{"compound": "NbSnSe4", "system": "sheet", "method": "DFT-PBEsol", "N(E) within ~0.2 eV of E_F [states/eV per atom]": 0.418}
{"compound": "Zr3Ni4Ge4", "space_group": "Immm", "system": "+2.4% biaxial strain in the (001) plane", "method": "DFT-r2SCAN", "V/N [Å3/atom]": 15.5}